orthorhombic At<sub>2</sub>H<sub>4</sub>Li<sub>5</sub>Na in C222 by PBEsol (remark: doubtful: two programs disagree under PBEsol) -> ε<sub>s</sub> 21.7
monoclinic Al<sub>3</sub>As<sub>3</sub>GaP in Cm, -1.5% (010) biaxial strain by r2SCAN+D3(BJ) -> ε<sub>s</sub> 10.4